Calculated properties

Compound  Symmetry  Case  Functional  Electronic DOS in a window of about ±0.4 eV centered on the Fermi energy [states/eV per atom]  Near-EF spin polarization [%]  Total spin moment ms of the cell [μB]  Largest on-site spin moment [μB]
Mg2FeCu7In2  Pm  far pair  hybrid DFT (HSE06)  0.338  -0.38  5.595  3.042